Task: estimate the HSE06 hybrid DFT result for ZnCu₂SiTe₂Se₂ (space group C2, monoclinic) (carriers: holes).
Answer: mh* in the lightest direction (HSE06) 0.20 m₀, largest eigenvalue of the HSE06 hole effective mass tensor 1.15 m₀, assured m*_DOS,h (HSE06) 0.42 m₀, valence band complexity factor Nv*K* from HSE06 1.1, assured hole complexity factor calculated with the HSE06 hybrid functional 1.1 and HSE06 minimum direct VB1–VB2 splitting near the VBM 0.08 eV

Task: estimate the r2SCAN meta-GGA result for double perovskite La₂LiSbO₆.
Answer: bulk elastic modulus 98 GPa